Calculated properties

Crystal	Symmetry	System	Functional	Result
La10ZnAgPb6	P-31m, trigonal	-	SevenNet-0 (machine-learned potential)	shear modulus (Hill average) 9.06 GPa; Young's modulus (Hill average) 25.39 GPa; highest zone-centre vibration of the computed cell 100.9 cm⁻¹; Poisson's ratio (Hill average) 0.402; longitudinal speed of sound in a polycrystal 2.637 km/s; transverse speed of sound in a polycrystal 1.068 km/s
Sc2SbS	Pnma	(001) surface, 13.1 Å film	DFT (PBEsol)	work function 2.36 eV